Simulation summary

| Compound | Symmetry | System | Functional | Remark | Result |
|---|---|---|---|---|---|
| diamond cubic Si | Fd-3m | Bi on Si's site next to Se on Si's site, charge 0, spin 1/2, about C3v symmetry, nucleus: Si with 4 Si at 2.35 to 2.36 Å, 3.85 Å from the atom with the most spin, mean of 3 alike | hybrid DFT (HSE06) | probably depends on the cell's size; the isotropic part lacks core polarization | ²⁹Si principal hyperfine coupling constant (smallest in magnitude) -12.7 MHz; intermediate-magnitude principal value of the ²⁹Si hyperfine tensor -12.8 MHz; ²⁹Si A-tensor eigenvalue of greatest magnitude -15.1 MHz |
| bixbyite indium(III) oxide | #206 | Sn substituting for In complexed with a vacant In site (Sn_In–Va_In), on the In site with 6 O neighbours at a mean 2.18 Å and the In site with 6 O neighbours at a mean 2.19 Å, net spin 1 μB at charge -1 and 0 μB at charge -2, in a metastable form at charge -2 | DD-r²SCAN | one charge is never the lowest (negative U); the host also self-traps holes; such values missed their lab check | Eem for hole capture at q = -2 (vertical, if radiative) 1.13 eV; vertical photoionization energy for hole emission from charge state -1 3.38 eV |
| AlN (10-10) face with all top aluminum sites singly occupied by NH2 and all top nitrogen sites singly occupied by hydrogen | - | C atom (in CH6AlN2; bonded to 3 H and Al) of the adsorbed product of the step N-AlMe2* + N2H4 → N-AlMe(NHNH2)* + CH4 (earlier: AlMe3 monomer binds at N-H and loses Me as CH4), coverage 1.08 per nm² | r²SCAN+rVV10 | the product may have lower forms | minimum bond distance r_min(C–H) 1.09 angstrom; maximum C–H bond length 1.10 angstrom; C–Al bond length 1.99 angstrom; height relative to the topmost heavy atom of the surface before adsorption 1.4 angstrom |
| gallium nitride (GaN) | - | B substituting for Ga complexed with a vacant N site (B_Ga–Va_N), net spin 0 μB at charge +3 and 1 μB at charge +2 | hybrid DFT (HSE06) | one charge is never the lowest (negative U); from an extrapolated curve; such barriers missed their lab check, and real ones can be far lower | classical barrier for electron capture at charge state +3 (configuration-coordinate diagram) 0.47 eV |